DFT results

When chalcopyrite beryllium silicon nitride [I-42d, #122] is calculated with DFT-r2SCAN, the energy difference ΔE with respect to the Pca21 phase is -108.7 meV atom⁻¹. We ran PET-OMat-S (machine-learned potential) on cobalt arsenic sulfide [Pmn2_1, #31] (started as Pmn21) and found that its energy difference ΔE with respect to the Pca21 phase is 9.96 meV atom⁻¹. When cobalt phosphosulfide [Pmn2_1, #31] is calculated with PBE0 (remark: doubtful: it includes the strain energy of another functional's geometry), the energy difference ΔE with respect to the Pca21 phase is 6.41 meV atom⁻¹. When cubic zirconium oxide is calculated with DFT-PBEsol, the energy difference ΔE with respect to the Pca21 phase is 29.64 meV atom⁻¹.